First-principles data

HSE06 predicts that one added water molecule (whole or as two hydroxyls) in amorphous Ga-Zn oxide (Ga:Zn = 5:1) (at a site beside a void where it rests at charge 0 as a whole molecule, with O bonded to Ga at 1.96 Å, Fermi level at the conduction band minimum, against water vapour) (remark: a learned potential made the glass; not checked against measurements, and a related check on crystals missed; without dispersion; one site in one model) has a formation energy at charge 0 of -1.10 eV.

optB86b-vdW on r2SCAN geometries gives a V_Ni⁰ center in Ni2Al3 in P-3m1 (chemical-potential range limited by precipitation of the pure elements or by vacancies forming spontaneously, without other compounds as competing phases) (remark: not checked against measurements) a formation energy under Ni-rich conditions of 1.96 eV and a formation energy under Al-rich conditions of 0.42 eV.

r2SCAN+rVV10//rev-vdW-DF2 gives Cp adsorbed on Si-terminated PtSi(011) (axes b < a < c) precovered with 15.8 Si per nm² (surface cell area 1.58 nm²) (remark: the same calculation in rev-vdW-DF2 missed its lab check on clean surfaces; the search may have missed a lower arrangement of the layer) a formation energy referenced to gas-phase CH4 and H2 of 5.47 eV and a coverage-induced change in adsorption energy from the clean surface (positive if weaker) of 0.20 eV.

HISS predicts that In on the P sublattice near the interface of an In0.5Ga0.5As film pseudomorphic to InP(001) (2.1 Å into the InP from interface 1, at a site bonded to 4 In, Fermi level at the VBM of In0.5Ga0.5As, against tetragonal In and black P) (remark: one site in one model; a hybrid's energy for a metal is a doubtful reference; not checked against measurements) has a formation energy of the defect with charge q = +2 of 2.81 eV, a formation energy of the defect with charge q = +1 of 2.73 eV, a formation energy of the defect with charge q = 0 of 2.97 eV, a formation energy of the defect with charge q = -1 of 3.56 eV and a formation energy of the defect with charge q = -2 of 4.60 eV.